Computed values

one F atom replacing one O atom in amorphous Ga-Zn oxide (Ga:Zn atomic ratio 2:1), at an O site originally bonded to Ga at 1.87 Å, Ga at 1.90 Å, Ga at 1.94 Å by DFT-r2SCAN (remark: a learned potential made the glass; not checked against measurements; one site in one model) => (+1/-1) level's depth below the conduction band minimum -0.14 eV
vacancy-compensated Yb-doped Pca2₁ ZrO2, Yb on 6.25% of cation sites and vacancies on 1.56% of O sites, stress-free, one quasi-random Zr30Yb2O63 cell, uniform polarization reversal through the tetragonal structure by r²SCAN+rVV10 (remark: this method missed its lab check; real films switch at far lower fields) => intrinsic E_c from the steepest slope of the path (forward) 7.6 MV/cm, intrinsic E_c from the steepest slope of the path (backward) 6.4 MV/cm
In-Ga-Zn oxide (amorphous, 3:1:2 metal atomic ratio), Zn atom (bonded to 4 O; 3.53 Å from the defect) at an O vacancy (charge 0; the missing O was bonded to 1 In, 1 Ga and 2 Zn; nearest metals Ga at 1.7 Å, In at 1.9 Å, Zn at 2.4 Å, Zn at 2.9 Å and Zn at 2.9 Å) by DFT-r2SCAN (remark: not checked against measurements; a learned potential made the glass; includes a lasting rearrangement of the glass; with the core hole its sign may differ) => initial-state Zn 1s binding energy relative to the average for zinc in the defect-free film 0.14 eV, initial-state zinc 1s core-electron binding energy minus that of the same atom without the defect 0.06 eV
gas-phase reaction YCl2(OiPr) → YCl2 + OiPr by ωB97M-V//PBE0-D3(BJ) (remark: not checked against measurements) => bond dissociation enthalpy, ΔH_298 499.3 kJ mol⁻¹, ΔG_rxn at 298 K and 1 bar 452 kJ mol⁻¹, ΔG_rxn at 500 K and 1 bar 417 kJ mol⁻¹, ΔG_rxn at 700 K and 1 bar 382 kJ mol⁻¹
hydroxylated α-Al2O3(0001), with 15.3 bridging OH per nm², surface O atom (bonded to Al, and to Mo of the adsorbate; 0.6 Å above the adsorbate-free surface's top heavy atom) beside the adsorbed product of the step O-MoF5* + H2O → O-MoF4(OH)* + HF (earlier: MoF6 binds at O-H and loses F as HF), coverage 0.73 per nm² by HSE06 ΔSCF on r²SCAN+rVV10 geometries (remark: its lab check passed, but had no case like this; the product may have lower forms; less sure, as electrons probably drifted into a level that the hole pulls down) => O 1s binding energy (referenced to the vacuum level of the adsorbate-free surface, calibrated to one measured line) 536.18 eV, O 1s chemical shift referenced to the substrate's own O 1s line 2.02 eV
cubic cobalt disilicide (Fm-3m, cubic), freestanding [100]-oriented nanowire, 1.04 nm in diameter,, 36 atoms per repeat, as Co12Si24, 300 K, current along the wire by PBEsol on rescaled r²SCAN geometries (remark: not checked against measurements) => ballistic conductance at E − E_F = -0.2 eV 3.77 G₀, ballistic conductance at E − E_F = -0.1 eV 4.06 G₀, ballistic conductance at E − E_F = +0.1 eV 4.97 G₀, ballistic conductance at E − E_F = +0.2 eV 4.70 G₀
amorphous HfO2 surface with an OH density of 6.7 nm⁻², reaction [C6H5S]* + HfCl4 → Cl* + [C6H5S]HfCl3 at a full inhibitor layer of benzenethiol (bound by PhSH + OH* → C6H5S* + H2O; 4.2 per nm²), 1.19 nm² cell, gas at 10 Pa by transition-state theory on optB88-vdW//r²SCAN+rVV10 (remark: not checked against measurements; one patch of a glass that a learned potential made; other bonds change too; with estimated vibrations) => Arrhenius activation energy of the reaction from the adsorbed state at 250 °C 0.68 eV, log10 k_fwd (k_fwd in s⁻¹, adsorbed reactant) at 250 °C 6.6, log10 of the reaction probability per surface collision at 250 °C -7.2
gas-phase reaction In(nPr)3 → InH(nPr)2 + propene by ωB97M(2)//PBE0-D3(BJ) (remark: not checked against measurements) => Δ‡H at 298 K (one step) 142.1 kJ mol⁻¹
the reaction AlH2I* → AlH2* + I* on Al-terminated γ-TiAl(110) by harmonic transition-state theory on RPBE//rev-vdW-DF2 => log₁₀(k_−1/s⁻¹), reverse step, per site with θ = 1 for each reacting adsorbate, T = 300 °C 11.7, log10 γ at 300 °C, γ = reaction probability per gas-surface collision 0.0
In-Ga-Zn oxide (amorphous, 1:2:1 metal atomic ratio), In atom (neighbours O at 2.09, 2.14, 2.14 and 2.14 Å; nearest metal Ga at 3.13 Å; 1.73 Å from the defect) with the most spin in its sphere at an O vacancy holding one H (charge 0; as H on metal; the missing O was bonded to 1 In and 2 Ga; nearest metals In at 1.7 Å, Ga at 1.8 Å, In at 2.7 Å, Ga at 2.8 Å and Ga at 3.3 Å) by HSE06 on r²SCAN geometries (remark: a learned potential made the glass; it may ionize in a larger cell; this form is never the stable one in HSE06) => s-orbital spin population in the atom's PAW sphere 0.085 electrons, on-site p spin magnetisation within the PAW radius 0.054 electrons, net spin of d character in the atom's projector augmented-wave sphere 0.010 electrons
amorphous Ga-Zn mixed oxide with a molar Ga-to-Zn ratio of 1:1, Ga atom (neighbours O at 1.81, 1.84, 1.84 and 1.87 Å; nearest metal Ga at 3.00 Å; 4.94 Å from the defect) at an O vacancy (charge +1; the missing O was bonded to 2 Ga and 1 Zn; nearest metals Ga at 1.8 Å, Zn at 2.5 Å, Ga at 2.7 Å, Zn at 3.6 Å and Ga at 3.7 Å) by DFT-r2SCAN (remark: a learned potential made the glass; this form is never the stable one in HSE06) => s-orbital spin population in the atom's PAW sphere 0.003 electrons, on-site p spin magnetisation within the PAW radius 0.004 electrons, net spin of d character in the atom's projector augmented-wave sphere 0.001 electrons
amorphous InGaZnO4, Ga atom (bonded to 5 O at 1.83 to 2.06 Å), defect-free, quenched sample 3 by LAK on r²SCAN geometries (remark: such values missed their lab check; a learned potential made the glass) => C_Q (e²qQ/h) of ⁷¹Ga -21.4 MHz